monoclinic AuBi2CuS4 (Pm, No. 6), under biaxial strain of -0.75% in the (001) plane by PBEsol -> maximum first-shell Bi–neighbour separation r_max 3.418 Å, strain perpendicular to the (001) plane 0.861 %
tetragonal In2N4ScY (I4/mmm, No. 139) by SevenNet-l3i5 (machine-learned potential) -> volume per atom 13.2 Å3/atom
B2 PtSc (Pm-3m, No. 221) by PBEsol -> elastic modulus C44 58.80 GPa, VRH Poisson's ratio 0.365, aggregate compressional wave velocity VP 4.283 km s⁻¹, isotropic aggregate VS 1.974 km s⁻¹, elastic Debye temperature θD 255.7 K; vs expt.: Debye temperature 227 K (CsCl type, calorimetric, extrapolated to 0 K)
monoclinic N2ScY (Cm, No. 8) by PBEsol -> ΔE vs. C2/m order -4.917 meV per atom
tetragonal BaBr2ClCs (P4/mmm, No. 123), at the lattice parameters of CsPbClBr2 by PBE -> compression modulus 31 GPa
Ti3MoRuCo (P4mm), -1% biaxial strain in the (001) plane by PBE -> magnetic moment 0.05 Bohr magnetons per atom
MgCdZn2S4 (Pm) by PBE0 -> computed band gap 3.70 eV
cubic Rb2Se (Fm-3m, No. 225), at the lattice parameters of Rb2S by PBEsol -> mean nearest-neighbour distance 3.326 Å, ⟨d⟩ from the Se site to its 8 NNs 3.326 Å